Computed values

[HSE06] Nb5Te4 (I4/m), (110) surface, film 21.8 angstroms in thickness: density of electronic states g(E) within roughly 0.2 eV on either side of the Fermi level = 0.421 states/eV per atom
[PBEsol] Ti2V13W12 (Cm), widely separated impurity pair (remark: doubtful): defect–defect interaction energy (negative if attractive) = -0.135 eV
[rMS-RPBEl] Mg2YPd5 (I4/mmm), point defect In_Mg, 1/8 substitution: density of electronic states g(E) within roughly 0.4 eV on either side of the Fermi level = 0.334 states/eV per atom
[PBEsol] Ba2Au4Ga3Sb (C222), point defect K_Ba, 1/6 substitution: density of electronic states g(E) within roughly 0.4 eV on either side of the Fermi level = 0.456 states/eV per atom
[r2SCAN+D3(BJ)] ZrSn3S5Se3 (P3m1), point defect Te_S (site 3 of 5), 1/15 substitution: theoretical largest gap near EF = 0.855 eV, theoretical E_gap (HOMO-LUMO) = 0.855 eV
[HSE06] AgNO3 (lunar caustic) (P2_12_12), (001) surface, film 10.2 angstroms in thickness: ionization potential (IP) = 7.7 eV
[DSH] NaH2S2O4 (C2), P substituting for S (3-fold site), 1 in 8: theoretical E_gap (HOMO-LUMO) = 3.893 eV, total spin moment ms of the cell = 1 μB, maximum spin magnetic moment on a single atom = 0.307 μB
[HSE06] arsenopyrite-type iridium dinitride, (010) surface, film 9.8 angstroms in thickness: theoretical bandgap = 0.0 eV